Crystal  Space group  System  Method  Electronic density of states near the Fermi level (within about 0.4 eV) [states/eV per atom]
ZrNi4Ag  F-43m  Au_Ag, 1 out of 4  HSE06 hybrid DFT  0.417